First-principles data

With r²SCAN+rVV10, we obtain for an adatom of F on free-standing monolayer MoS2 (2H) under 2% biaxial tension (remark: not checked against measurements) a binding energy of the free neutral atom to the sheet (positive if bound) of 1.42 eV.
Calculations on yttrium adatom on free-standing single-layer 1T-PtSe2 with DFT-HSE06 (remark: depends on the cell's size; the same atoms are lower as another defect; not checked against measurements) yield a binding energy of the free neutral atom to the sheet (positive if bound) of 4.57 eV.